According to r2SCAN, monoclinic Ag5Cd8In8Li3S24 (space group P2) has a bulk elastic modulus of 52 GPa. At the r2SCAN level, the (221) surface of Ho2InGe2 (space group P4/mbm) shows a surface formation energy of 0.97 J/m2. According to r2SCAN+U+rVV10, Sr5CuO3(O2)3 (space group P2/c) has a magnetization M of 0.00 μ_B/atom. According to r2SCAN, the orthorhombic CoFeHf(1 0 0) surface (space group Imma) has a surface formation energy of 2.73 J/m2. At the r2SCAN level, orthorhombic Co2N (space group Pbcn) shows a magnetization M of 0.00 μ_B/atom. At the HSE06 level, monoclinic Al15O40SbTi8 (space group Pm) shows a magnetization M of 0.00 μ_B/atom. At the r2SCAN level, hexagonal HfN3Y2 (space group P63/mmc) shows a bulk elastic modulus of 202 GPa. According to r2SCAN+rVV10, monoclinic F7NbXe (space group P21/c) has a self-trapping energy of the electron polaron of 2.17 eV and a depth of the electron polaron state below the conduction band minimum of 3.78 eV. According to HSE06, tetragonal Ba6O16Sn5 (space group I4/mmm) has a calculated lowest direct bandgap of 3.08 eV and a calculated fundamental gap including spin–orbit effects of 2.79 eV. According to r2SCAN, Pt2Cu5 (space group C2/m) has a calculated VBM–CBM gap of 0.00 eV. According to r2SCAN+rVV10, rhombohedral Al13Na3Te20 (space group R3) has a formation energy of -0.61 eV/atom. At the the study of doping limits (r2SCAN, against HSE06's band edges) level, monoclinic AgCa2O6Re (space group P21/c) shows a Fermi-level limit for hole doping, measured upward from the top of the valence band of 0.93 eV. At the r2SCAN+rVV10 level, the (210) surface of Al5Sb3Te3 (space group I212121) shows an ionization potential (IP) of 5.26 eV. At the r2SCAN level, SrZn2(AsO4)2 (space group P21/c) shows a mass density of 4.24 g/cm³, an energy above the convex hull of competing phases of -23 meV/atom and an E_coh per atom of 4.44 eV/atom. According to r2SCAN, orthorhombic CrLaSi2 (space group Cmcm) has a mass density of 5.19 g/cm³, an energy above the convex hull of competing phases of -2 meV/atom, an E_coh per atom of 4.79 eV/atom and a density of states at the Fermi energy of 0.37 per eV per atom. According to HSE06, In4AlAs5 (space group I-4m2) has a V/N of 27.3 Å^3/atom. At the vdW-DF-cx level, RbTlPdI4 (space group Pmmm) shows a V/N of 41.4 Å^3/atom. At the r2SCAN level, tetragonal B2CoIr5Mg2 (space group P4/mbm) shows a formation energy of -0.43 eV/atom. At the PBEsol level, monoclinic Al3CrMoSi (space group Pc) shows a magnetization M of 0.00 μ_B/atom. At the r2SCAN level, calcium-ferrite-type CaGa2O4 shows a dE_g/dT near 300 K (fixed lattice, r2SCAN phonons) of -0.594 meV/K. According to r2SCAN+rVV10, triclinic AlAs6Ga3In2 (space group P1) has a formation energy of -0.43 eV/atom. At the r2SCAN+rVV10 level, the monoclinic CaO6P2(1 1 0) surface (space group C2/c) shows an ionization potential (semilocal DFT) of 7.26 eV and an electron affinity at the semilocal level of 0.80 eV. At the r2SCAN+rVV10 level, RbScTeSe (space group R3m) shows a G-modulus of 24 GPa and an elastic modulus of 61 GPa. According to r2SCAN, the (0001) surface of PtZn3 (space group P63/mmc) has a surface formation energy of 1.01 J/m2.